First-principles data

* gas-phase ligand-exchange reaction NiCl₂ + AlH₃ → NiHCl + AlH₂Cl: PBE0-D3(BJ)//ωB97X-D3(BJ) (remark: not checked against measurements) heat of reaction ΔH at 298 K -17.5 kJ mol⁻¹
* gas-phase reaction Ru(C2H5)Cp(CO)2 → Ru(C2H5)Cp(CO) + CO: rev-vdW-DF2//PBE0-D3(BJ) (remark: the same calculation in ωB97M-V missed its lab check) ΔH_rxn at 298 K 167.4 kJ mol⁻¹
* gas-phase ligand-exchange reaction MoI₄ + Al(CH₃)₃ → Mo(CH₃)I₃ + Al(CH₃)₂I: ωB97M-V//ωB97X-D3(BJ) (remark: not checked against measurements) heat of reaction ΔH at 298 K -36.1 kJ mol⁻¹, molar Gibbs energy change on reaction at 100 °C and a pressure of 1 bar -45.3 kJ mol⁻¹, molar Gibbs energy change on reaction at 200 °C and a pressure of 1 bar -48.7 kJ mol⁻¹, molar Gibbs energy change on reaction at 300 °C and a pressure of 1 bar -52.2 kJ mol⁻¹, molar Gibbs energy change on reaction at 400 °C and a pressure of 1 bar -55.8 kJ mol⁻¹
* gas-phase reaction cyclo[CH(CH2CH3)CH2CH2CH2CH2CH2] → cyclo[CH(CH2)CH2CH2CH2CH2CH2] + CH3: PBE0-D3(BJ) (remark: not checked against measurements) ΔH_rxn at 298 K 362.7 kJ mol⁻¹, ΔS_reaction (T = 298 K, P = 1 bar) 172 J/(mol K)
* the gas-phase reaction BH2(SiH3) → BH + SiH4: PBE0-D3(BJ) (remark: not checked against measurements) heat of reaction at 298 K (ΔH, negative if exothermic) 348.6 kJ mol⁻¹, entropy of reaction, ΔS_rxn (T = 298 K, P = 1 bar) 105 J/(mol K)
* gas-phase ligand-exchange reaction GaF₃ + BH₃ → GaHF₂ + BH₂F: PW6B95-D3(BJ)//ωB97X-D3(BJ) (remark: not checked against measurements) heat of reaction ΔH at 298 K -101.7 kJ mol⁻¹
* gas-phase reaction CH2CHCCH → CH2CCCH + H: r2SCAN+rVV10//PBE0-D3(BJ) ΔH_rxn at 298 K 379.3 kJ mol⁻¹
* gas-phase reaction POF3 → PF2O + F: PBE0-D3(BJ) (remark: not checked against measurements) ΔH_rxn at 298 K 568.3 kJ mol⁻¹, ΔS_reaction (T = 298 K, P = 1 bar) 159 J/(mol K)